First-principles data

| compound | space group | case | theory | remark | E_vac − E_VBM [eV] |
|---|---|---|---|---|---|
| In3SbTe2(10-10) | P-3m1 | 7.5 Å thick film | DFT-PBEsol | - | 4.26 |
| Sr2ScSbO6 | - | (010) thin film, about 11 Å thick, with selenium in place of the outermost oxygen | HISS+SOC | - | 6.81 |
| MnTiF6 | Fm-3m | (001) surface, 15.8 Å film | HISS | - | 9.33 |
| ordered In0.5Ga0.5Te | - | Zn replacing In (Zn_In) in a sheet, 1-in-9 replacement | HISS | doubtful | 5.85 |
| RbSrCl3 | Pnma | (001) surface, 15.2 Å film | DFT (LDA) | - | 6.95 |
| ordered Cs0.5K0.5NaTe(10-10) | P-3m1 | 4.6 Å thick film | AM05 | - | 2.67 |
| SrCo4Ge6 | - | (001) thin film, with a thickness of about 8 Å, orientation given in the ordered crystal's own axes | vdW-DF-C09 | - | 4.22 |
| Ca2ZnO3 | Immm | (010) surface, 14.0 Å film | vdW-DF3-opt2 | - | 4.54 |
| KHoS2(11-20) | R-3m | 8.0 Å thick film | DFT-PBEsol | not the ground state | 4.49 |
| Cs2Se | - | (010) film, about 10 Å thick, with Rb for the outermost Cs | MS-B86bl | - | 2.63 |
| ordered AgAlS0.5Se1.5(100) | C2 | 16.3 Å thick film | DFT-PBEsol | - | 6.23 |
| BaGaGeH | P3m1 | (11-20) surface, 8.6 Å film | DFT-PBEsol | - | 3.70 |
| ZnSnSbBi | - | (11-20) film, about 9 Å thick (on the ordered crystal's own axes), with As for the outermost Bi | DFT-PBEsol | - | 4.61 |
| ordered MgGe0.5Si0.5N2(110) | Pmn21 | 8.4 Å thick film | OFR2 | - | 4.47 |
| RbGeSbBr6(11-20) | P312 | 10.8 Å thick film | sX-LDA | - | 6.92 |
| InAl4N2P3(11-20) | R3m | 3.6 Å thick film | DFT (LDA) | - | 5.74 |